NiIr3B3 (R-3) by r2SCAN meta-GGA → shortest Ir–B bond length 2.11 Å, shortest Ni–B bond length 2.14 Å
La2Pd6Cu (C2/m) by r2SCAN meta-GGA → shortest Pd–Cu bond length 2.51 Å, shortest La–Pd bond length 2.96 Å
K6TcAs4 (P63mc) by r2SCAN+rVV10 → shortest Tc–As bond length 2.37 Å, shortest K–As bond length 3.30 Å
LiUBr$_{6}$ (C2) by r2SCAN+rVV10 → shortest Li–Br bond length 2.66 Å, shortest U–Br bond length 2.67 Å